With r2SCAN+rVV10, we obtain for the (010) surface of Zr3SeS5 in Pmn21 (another cut) a γ_surf of 0.3 J m-2.